DFT results

Within PBEsol+DMFT, monoclinic TaV2N [C2/m] is found to have a largest lasting moment of a d shell in the paramagnet of 0.160 μB, a largest instantaneous moment of a d shell of 1.804 μB and a mass enhancement of the quasiparticles of 1.247. trigonal InGeCrF6 [P3] (+0.75% axial strain in the [11-20] direction) was studied in PBEsol+DMFT, where its largest lasting moment of a d shell in the paramagnet equals 2.959 μB and its largest instantaneous moment of a d shell equals 3.041 μB. Within PBEsol+DMFT, tetragonal FeCo2Pd [P4mm] is found to have a largest lasting moment of a d shell in the paramagnet of 2.403 μB and a largest instantaneous moment of a d shell of 2.701 μB. Within PBEsol+DMFT, Mo3Co2Ni [P-6m2] (on the lattice of Mo3Ru2Ni) is found to have a largest lasting moment of a d shell in the paramagnet of 0.460 μB, a largest instantaneous moment of a d shell of 1.794 μB and a mass enhancement of the quasiparticles of 1.621. Within PBEsol+DMFT, rhombohedral CoNi [R-3m] is found to have a largest lasting moment of a d shell in the paramagnet of 0.928 μB, a largest instantaneous moment of a d shell of 1.657 μB and a mass enhancement of the quasiparticles of 2.359. Within PBEsol+DMFT, rhombohedral Ti2N (dititanium nitride) [R-3m] (P = 8 GPa) is found to have a largest lasting moment of a d shell in the paramagnet of 0.140 μB, a largest instantaneous moment of a d shell of 1.553 μB and a mass enhancement of the quasiparticles of 1.200. Within PBEsol+DMFT, MgCdCu4O6 [Pmm2] is found to have a largest lasting moment of a d shell in the paramagnet of 0.840 μB and a largest instantaneous moment of a d shell of 0.938 μB. Within PBEsol+DMFT, tetragonal Rh4Cu [I4/m] is found to have a largest lasting moment of a d shell in the paramagnet of 0.129 μB, a largest instantaneous moment of a d shell of 1.299 μB and a mass enhancement of the quasiparticles of 1.214.